DFT results

Within LAK on r2SCAN geometries, an O atom (bonded to 1 In, 1 Ga and 1 Zn at 1.82 to 2.08 Å) (the lower in coupling of 2 such) in a-InGaZnO (In:Ga:Zn = 2:1:1) (non-defective cell, melt-quench realization 2) (remark: such values missed their lab check; a learned potential made the glass; the sign means little, as η is near 1) is found to have a quadrupole coupling C_Q of ¹⁷O of -4.79 MHz.
An O atom (bonded to 1 In and 2 Ga; 3.77 Å from the defect) at an O vacancy (charge +2; the missing O was bonded to 2 Ga and 1 Zn; nearest metals Ga at 2.1 Å, Ga at 2.7 Å, Zn at 2.7 Å, Ga at 3.4 Å and Zn at 3.9 Å) in amorphous InGaZnO4 (cooled at 270 K/ps) was studied in LAK on r2SCAN geometries (remark: such values missed their lab check; a learned potential made the glass), where its quadrupole coupling C_Q of ¹⁷O equals 5.14 MHz.